DFT-PBEsol predicts that Si at the Σ11 (332)[1-10] symmetric tilt grain boundary in fcc Al (0.89 solute atoms per nm²) (remark: the same calculation in r2SCAN missed its lab check) has a segregation energy from its most stable site in bulk Al (negative if bound) (most stable site) of -0.25 eV.